CCo4Ga2Mn2 (space group I4/mmm, tetragonal), (101) slab, t_film = 16.8 Å by PET-OMat-S (machine-learned potential) -> surface energy 1.8 J/m²
AuGa3Sc2 (space group P3m1, trigonal), neutral V_{Au} defect, 36-atom host supercell, chemical potentials taken from the elemental phases by PET-OMAD-S (machine-learned potential) -> formation energy 2.4 eV
AcNaPb2S4 (space group I4/mmm, tetragonal), (100) slab, t_film = 11.8 Å by HSE06 hybrid DFT -> surface energy 0.3 J/m²
AgAlNiTa (space group F-43m, cubic), Mn_{Ni} defect, site fraction 1/8 by MS2 -> density of states within about 0.4 eV of the Fermi level 0.453 states/eV per atom, spin polarisation near the Fermi level -1.11 %, net spin moment of the cell 1.072 μB, largest spin moment on one atom 1.237 μB
OSe2 (space group C2, monoclinic) by EV93 (remark: doubtful) -> refractive index at 589 nm 4.346
AlMnPt (space group P6_3/mmc, hexagonal), (11-20) slab, t_film = 6.4 Å by r2SCAN meta-GGA (remark: doubtful: it includes the strain energy of another functional's geometry) -> surface energy 1.7 J/m²
HfS2Se2Ta (space group Cm, monoclinic), As_{Se} defect (next to 3 Ta), site fraction 1/12 by optPBE-vdW -> density of states within about 0.4 eV of the Fermi level 0.329 states/eV per atom
MoRhP (space group Pnma), (010) surface, 3.9 Å film by HSE06 hybrid DFT -> work function 4.4 eV